Computed values

1. HfZr$_{2}$CN$_{2}$ [P$\bar{3}$m1, no. 164]: GGA-PBE density of states N(E) averaged over approximately E$_{F}$ ± 0.2 eV 0.282 states/eV per atom